{"compound": "AlPO₄·2H₂O", "space_group": "P2₁/c, No. 14", "method": "r²SCAN", "electron effective mass [m_e]": 0.51}
{"compound": "C14H14N4S2", "space_group": "P21/c", "method": "r2SCAN+rVV10", "electron effective mass [m_e]": 1.70}
{"compound": "C₁₅H₁₀AgN₅O₄", "space_group": "P2₁, No. 4", "method": "r2SCAN+rVV10", "electron effective mass [m_e]": 7.10}
{"compound": "NaSrAlF₆", "space_group": "Pna2₁, No. 33", "method": "r²SCAN", "electron effective mass [m_e]": 0.56}
{"compound": "Co₃Se₄", "space_group": "C2/m, No. 12", "method": "HSE", "electron effective mass [m_e]": 0.52}
{"compound": "double perovskite Sr₂ErMoO₆", "method": "r2SCAN+U", "electron effective mass [m_e]": 1.00}
{"compound": "BaSi₂O₂N₂", "space_group": "Cmc2₁, No. 36", "method": "r²SCAN", "electron effective mass [m_e]": 0.67}
{"compound": "In₆PoO₁₂", "space_group": "R3̄, No. 148", "method": "r²SCAN", "electron effective mass [m_e]": 0.21}
{"compound": "Sr3CaBr8", "space_group": "R-3m", "method": "r2SCAN+rVV10", "electron effective mass [m_e]": 0.51}
{"compound": "Li₄Dy₃BiS₈", "space_group": "R3̄m, No. 166", "method": "r²SCAN", "electron effective mass [m_e]": 0.59}
{"compound": "NaPuSn₂Br₈", "space_group": "P1̄, No. 2", "method": "r2SCAN+rVV10", "electron effective mass [m_e]": 11.00}
{"compound": "Y3(BO3)S3", "space_group": "P-1", "method": "r²SCAN", "electron effective mass [m_e]": 0.64}
{"compound": "GaMo₃S₆", "space_group": "Imm2, No. 44", "method": "r²SCAN", "electron effective mass [m_e]": 1.10}
{"compound": "CH₇CuN₉", "space_group": "C2/c, No. 15", "method": "r2SCAN+rVV10", "electron effective mass [m_e]": 27.00}
{"compound": "Fr₂KAl₃F₁₂", "space_group": "R3̄m, No. 166", "method": "r²SCAN", "electron effective mass [m_e]": 0.46}
{"compound": "Cs₃Ba₂NpO₆", "space_group": "C2/m, No. 12", "method": "r²SCAN", "electron effective mass [m_e]": 3.50}